Computed values

According to SG4, a Ge_Al center (site 1 of 2) in Sc4Al3N7 (C2/m) (1 in 9) has a substitutional energy of 3.1 eV.
At the r2SCAN level, Y4Pd2Ag (R-3m) shows a N(E) within ~0.4 eV of EF of 0.750 states/eV per atom.
According to HSE06, CdSnPAs (I212121) has a conduction-band effective mass of 0.05 m_e.
At the HSE06 level, a V_Ir^0 center (site 3 of 4) in ZrTa3Ir4Si4 (Pm) (24-atom cell) shows a N(E) within ~0.4 eV of EF of 0.305 states/eV per atom.
According to HSE06, a Ta_W^0 center (14-fold site) in Ta2W3Mo2 (C2/m) (28-atom cell, from the pure elements) (remark: doubtful: it includes the strain energy of another functional's geometry) has a defect formation enthalpy ΔHf of -0.2 eV.
At the r2SCAN level, HfWS4 (100) (P2_1) (16.9 Å film) shows an E_vac − EF of 4.9 eV.
According to r2SCAN, K2SCl4Br2 (101) (I4/m) (11.3 Å film) has an IP of 6.5 eV.
According to PET-MAD-S 1.6 (machine-learned potential), Pt2CuZn (100) (I4/mmm) (7.9 Å film) has an E_surf of 1.9 J m-2.
At the LDA level, Sn2Ge4Te7 (R-3m) shows a N(E) within ~0.4 eV of EF of 0.436 states/eV per atom.
According to HSE06, the (001) surface of Mo2VO6 (P42/mnm) (4.2 Å film) has a computed band gap of 1.9 eV.
According to HSEsol, the (001) surface of CuGaOS (P21/c) (8.8 Å film) has a computed band gap of 2.5 eV.
According to HSE06, RuCo2Ni2 (100) (C2/m) (10.8 Å film) (remark: doubtful: it includes the strain energy of another functional's geometry) has an E_surf of 1.9 J m-2.